Computed values

Calculations on Zn3PBrI2 [Pm] with PBEsol+D3(BJ) (remark: doubtful: it includes the strain energy of another functional's geometry) yield a formation energy per atom of -0.64 eV/atom.